DFT (r2SCAN) run on Ti2V4Ga3C3 (C2/c) finished: plasma frequency = 2.68 eV, rms Fermi velocity = 2.77 ×10⁵ m/s, resistivity times mean free path = 21.3 ×10⁻¹⁶ Ω m², lowest plasma frequency = 1.82 eV, highest plasma frequency = 3.03 eV, resistivity times mean free path along best axis = 17.1 ×10⁻¹⁶ Ω m²
DFT (r2SCAN) run on TiVW (P4/nmm) finished: volume = 15.4 Å³ per atom